{"compound": "alpha-GeSe", "method": "PET-OMat-S (machine-learned potential)", "remark": "doubtful: it includes the strain energy of another functional's geometry", "formation energy [eV/atom]": -0.22, "experiment": "formation enthalpy = -50.3 kJ/mol (298.15 K, fluorine combustion calorimetry)"}
{"compound": "C54 TiGe2", "method": "PBE+rVV10L", "remark": "doubtful: it includes the strain energy of another functional's geometry", "formation energy [eV/atom]": -0.46}
{"compound": "antifluorite Mg2Sn", "space_group": "Fm-3m", "method": "DFT-r2SCAN", "remark": "doubtful: it includes the strain energy of another functional's geometry", "formation energy [eV/atom]": -0.26, "experiment": "formation enthalpy = -18.3 kcal/mol (298 K)"}
{"compound": "MgZn3Sn2O8", "space_group": "R-3m", "method": "MACE-MPA-0 (machine-learned potential)", "formation energy [eV/atom]": -1.77}
{"compound": "BaSrTi2O6", "space_group": "Fm-3m", "method": "MACE-MPA-0 (machine-learned potential)", "formation energy [eV/atom]": -3.25}
{"compound": "TiO2", "space_group": "Pnma", "method": "DFT-r2SCAN", "formation energy [eV/atom]": -3.30, "experiment": "TiO2 (phase not stated): formation enthalpy = -944.7 kJ/mol (298 K)"}
{"compound": "orthorhombic TiSi3O8", "space_group": "Immm", "method": "SevenNet-l3i5 (machine-learned potential)", "formation energy [eV/atom]": -2.65}
{"compound": "rhombohedral ordered Sr0.5Ca0.5Br2", "space_group": "R-3m", "method": "MACE-MPA-0 (machine-learned potential)", "formation energy [eV/atom]": -2.21}
{"compound": "AgS", "space_group": "C2/c", "method": "DFT-PBEsol", "formation energy [eV/atom]": -0.01}
{"compound": "HfVTe4", "space_group": "P2/m", "method": "DFT (LDA)", "remark": "doubtful: it includes the strain energy of another functional's geometry", "formation energy [eV/atom]": -0.53}
{"compound": "Nb3S3Te2Se", "system": "free-standing 2D crystal", "method": "DFT (LDA)", "formation energy [eV/atom]": -0.86}
{"compound": "hexagonal Pt6GeGaSi", "space_group": "P-6", "method": "DFT-r2SCAN", "formation energy [eV/atom]": -0.52}